DFT results

With r²SCAN, we obtain for Mo solute in TiSi [Pnma, no. 62] (element-rich limits at μ_i = μ_i(pure element) or where a vacancy formation energy reaches zero, other compounds neglected) (remark: this method missed its lab check) an equilibrium E_a for Ti-vacancy-assisted diffusion from the ground-state site, Ti-rich of 7.05 eV and a Si-rich equilibrium activation enthalpy of diffusion via V_Ti, with its most stable site as the zero of energy of 5.44 eV.
Calculations on Pt solute in TiSi2 [Cmcm, no. 63] (element-rich limits at μ_i = μ_i(pure element) or where a vacancy formation energy reaches zero, other compounds neglected) with r²SCAN (remark: this method missed its lab check) yield an equilibrium E_a for Ti-vacancy-assisted diffusion from the ground-state site, Ti-rich of 10.66 eV, a Ti-rich equilibrium activation enthalpy of diffusion via V_Si, with its most stable site as the zero of energy of 1.59 eV, a Si-rich equilibrium activation enthalpy of diffusion via V_Ti, with its most stable site as the zero of energy of 7.14 eV and an equilibrium E_a for Si-vacancy-assisted diffusion from the ground-state site, Si-rich of 2.30 eV.
Calculations on Na solute in TiC [Fm-3m, no. 225] (element-rich limits at μ_i = μ_i(pure element) or where a vacancy formation energy reaches zero, other compounds neglected) with optB86b-vdW on r2SCAN geometries (remark: the same calculation in r2SCAN missed its lab check; this route is in doubt) yield an equilibrium E_a for Ti-vacancy-assisted diffusion from the ground-state site, Ti-rich of 7.67 eV and a C-rich equilibrium activation enthalpy of diffusion via V_Ti, with its most stable site as the zero of energy of 6.81 eV.
With RPBE on r2SCAN geometries, we obtain for Rh solute in Ti5Si3 [P63/mcm, no. 193] (element-rich limits at μ_i = μ_i(pure element) or where a vacancy formation energy reaches zero, other compounds neglected) (remark: the same calculation in r2SCAN missed its lab check) an equilibrium E_a for Ti-vacancy-assisted diffusion from the ground-state site, Ti-rich of 5.89 eV and a Si-rich equilibrium activation enthalpy of diffusion via V_Ti, with its most stable site as the zero of energy of 3.79 eV.
With r²SCAN, we obtain for Pd solute in Ti2N [P42/mnm, no. 136] (element-rich limits at μ_i = μ_i(pure element) or where a vacancy formation energy reaches zero, other compounds neglected) (remark: this method missed its lab check) an equilibrium E_a for Ti-vacancy-assisted diffusion from the ground-state site, Ti-rich of 5.62 eV and a N-rich equilibrium activation enthalpy of diffusion via V_Ti, with its most stable site as the zero of energy of 3.41 eV.